compound & space group & method & result \\
\hline
SrTi2O5 & Pbam & r2SCAN meta-GGA & density 4.37 g/cm³; cohesive energy 6.57 eV/atom \\
Al$_2$S$_3$ & R3m, No. 160 & HSE06+D3 & net moment 0.00 μB/atom \\
Cs$_2$ZnGeTe$_4$ & I$\bar{4}$2m & r²SCAN+rVV10 & energy of formation -0.74 eV/atom \\
(100)-oriented AuAgSe surface & C2/m, No. 12 & r2SCAN meta-GGA & ionization energy 5.24 eV \\